Q: What does a study of an altermagnet's splitting in HSE06 (with r²SCAN's k-mesh correction) give for hollandite-type MnO2 (remark: from a coarse k-mesh)?
A: The average altermagnetic splitting ⟨ΔE⟩ from HSE06 is 0.086 eV.